We ran PBEsol on Hf3VO8 in P-4m2 and found that its magnetic moment per atom is 0.1 μB/atom.
We ran HSE06 on Ti₈Co₇Ir in No. 139 (under an applied pressure of 12 GPa) and found that its magnetic moment per atom is 0.4 μB/atom.
We ran r²SCAN+rVV10 on CoFe₇ in No. 225 and found that its magnetic moment per atom is 2.7 μB/atom.
We ran HSE06 on NiMoF6 in R-3 (+2.4% uniaxial strain along [0001]) and found that its magnetic moment per atom is 0.0 μB/atom.
We ran r2SCAN on Zn2VSe4 in I-4 (+1.2% biaxial strain in the (001) plane) and found that its magnetic moment per atom is 0.1 μB/atom.
We ran PBEsol on CsNpAgS3 in Cmcm (+3.6% biaxial strain in the (001) plane, other dimensions held) and found that its magnetic moment per atom is 0.5 μB/atom.
When MgCrRh₂ in No. 123 is calculated with AM05, the magnetic moment per atom is 0.6 μB/atom.
We ran PBEsol on HfCr₄Al₃ in No. 123 (at the lattice parameters of TaCr₄Al₃) and found that its magnetic moment per atom is 1.2 μB/atom.
We ran r2SCAN on Pr₂Fe₂O₃Se₂ in No. 139 and found that its magnetic moment per atom is 1.3 μB/atom.
We ran r2SCAN on Fe₄P₅O₁₃ in No. 2 (remark: not the ground state) and found that its magnetic moment per atom is 0.9 μB/atom.
We ran PBEsol+SOC on Cu₂NiMoO₆ in No. 146 and found that its magnetic moment per atom is 0.3 μB/atom.
We ran PBEsol on NaMnAs₂ in No. 139 (under an applied pressure of 1.5 GPa) and found that its magnetic moment per atom is 0.0 μB/atom.
When Ta₃WCo₈ in No. 160 (ferromagnetic order) is calculated with SCAN+rVV10, the magnetic moment per atom is 1.0 μB/atom.
We ran optB88-vdW on TaVSn2Se8 in P-1 and found that its magnetic moment per atom is 0.1 μB/atom.
We ran SCAN on RbCoBiCl₆ in No. 149 (ferromagnetic order) and found that its magnetic moment per atom is 0.3 μB/atom.
We ran r²SCAN+SOC on TiCoNi₂ in No. 123 and found that its magnetic moment per atom is 0.2 μB/atom.
We ran LDA on AgTlMnTe₂ in No. 22 and found that its magnetic moment per atom is 0.0 μB/atom.
When V₄Fe₅Ge in No. 123 is calculated with TPSS (remark: doubtful), the magnetic moment per atom is 0.4 μB/atom.
When FePdPt2Ni4 in P-4m2 is calculated with N12, the magnetic moment per atom is 0.8 μB/atom.
We ran r²SCAN0 on Ba2CuSi2O7 in P-421m (at 4 GPa) and found that its magnetic moment per atom is 0.1 μB/atom.
We ran r2SCAN on TiCoCuZn in No. 216 and found that its magnetic moment per atom is 0.4 μB/atom.
When MgLa2FeS6 in R-3 is calculated with r2SCAN, the magnetic moment per atom is 0.4 μB/atom.
When Mn₂Co₄AlGe in No. 123 (-1.5% strain applied along the [001] axis) is calculated with MVS, the magnetic moment per atom is 1.3 μB/atom.
We ran r2SCAN on BiSbCrO₅ in No. 2 and found that its magnetic moment per atom is 0.4 μB/atom.